DFT results

r2SCAN+rVV10 predicts that palladium selenide (Pd2Se3) (No. 60) has a bulk modulus B of 112 GPa.
DFT (r2SCAN) gives D023 MnPd3 (No. 139) a bulk modulus B of 162 GPa.